Calculated properties

[r2SCAN + spin-orbit coupling] Ge2Ta2O7 (Cmc21), valence-band holes: Seebeck coefficient at 900 K (doping 1e+18 per cm³) = 749 μV/K, Seebeck coefficient at 900 K (doping 1e+19 per cm³) = 551 μV/K, Seebeck coefficient at 900 K (doping 1e+20 per cm³) = 355 μV/K, Seebeck coefficient at 900 K (doping 1e+21 per cm³) = 177 μV/K
[HSE06 + spin-orbit coupling] rubidium tetracyanoplatinate(II) (Rb2Pt(CN)4) (Imma), conduction electrons: Seebeck coefficient at 900 K (doping 1e+18 per cm³) = -648 μV/K, Seebeck coefficient at 900 K (doping 1e+19 per cm³) = -450 μV/K, Seebeck coefficient at 900 K (doping 1e+20 per cm³) = -257 μV/K, Seebeck coefficient at 900 K (doping 1e+21 per cm³) = -73 μV/K
[r2SCAN + spin-orbit coupling] Sr5Bi2O2 (P4/mmm), conduction electrons (remark: The undoped crystal's own electrons and holes change the coefficient by 10 μV/K or more up to 10¹⁸ per cm³ at 600 K and up to 10¹⁹ at 900 K, and the second set's often at heavier doping and lower temperature too. Those values hang on the gap, and on giving electrons and holes the same relaxation time. r2SCAN usually makes a gap too narrow. HSE06 gives these bands a gap of 0.63 eV): Seebeck coefficient at 900 K (doping 1e+18 per cm³) = -159 μV/K, Seebeck coefficient at 900 K (doping 1e+19 per cm³) = -289 μV/K, Seebeck coefficient at 900 K (doping 1e+20 per cm³) = -133 μV/K
[r2SCAN + spin-orbit coupling] HfSn2F8 (C2/m), conduction electrons: Seebeck coefficient at 900 K (doping 1e+18 per cm³) = -746 μV/K, Seebeck coefficient at 900 K (doping 1e+19 per cm³) = -548 μV/K, Seebeck coefficient at 900 K (doping 1e+20 per cm³) = -350 μV/K, Seebeck coefficient at 900 K (doping 1e+21 per cm³) = -152 μV/K
[r2SCAN + spin-orbit coupling] SrAgAlF6 (P-31c), valence-band holes (remark: The holes are so heavy that they may hop rather than move in bands, which the calculation assumes): Seebeck coefficient at 900 K (doping 1e+18 per cm³) = 890 μV/K, Seebeck coefficient at 900 K (doping 1e+19 per cm³) = 692 μV/K, Seebeck coefficient at 900 K (doping 1e+20 per cm³) = 493 μV/K, Seebeck coefficient at 900 K (doping 1e+21 per cm³) = 293 μV/K
[HSE06 + spin-orbit coupling] β-silver(I) molybdate, conduction electrons: Seebeck coefficient at 900 K (doping 1e+18 per cm³) = -740 μV/K, Seebeck coefficient at 900 K (doping 1e+19 per cm³) = -542 μV/K, Seebeck coefficient at 900 K (doping 1e+20 per cm³) = -351 μV/K, Seebeck coefficient at 900 K (doping 1e+21 per cm³) = -191 μV/K
[r2SCAN + spin-orbit coupling] ZrSnO4 (I-4m2), conduction electrons: Seebeck coefficient at 900 K (doping 1e+18 per cm³) = -549 μV/K, Seebeck coefficient at 900 K (doping 1e+19 per cm³) = -352 μV/K, Seebeck coefficient at 900 K (doping 1e+20 per cm³) = -168 μV/K
[r2SCAN + spin-orbit coupling] 2H-lead diiodide, conduction electrons: Seebeck coefficient at 900 K (doping 1e+18 per cm³) = -579 μV/K, Seebeck coefficient at 900 K (doping 1e+19 per cm³) = -383 μV/K, Seebeck coefficient at 900 K (doping 1e+20 per cm³) = -198 μV/K, Seebeck coefficient at 900 K (doping 1e+21 per cm³) = -60 μV/K